Simulation summary

Cu2ZnSiSSe3 in #8 by PBEsol (remark: without LO-TO splitting) → highest zone-center phonon 448 cm⁻¹